PBEsol+DMFT gives Hf5Cr (Cmmm, #65) a largest lasting moment of a d shell in the paramagnet of 0.868 μB, a largest instantaneous moment of a d shell of 2.068 μB and a mass enhancement of the quasiparticles of 1.291. PBEsol+DMFT predicts that TiIr2 (Cmmm, #65) has a largest lasting moment of a d shell in the paramagnet of 0.056 μB, a largest instantaneous moment of a d shell of 1.564 μB and a mass enhancement of the quasiparticles of 1.033.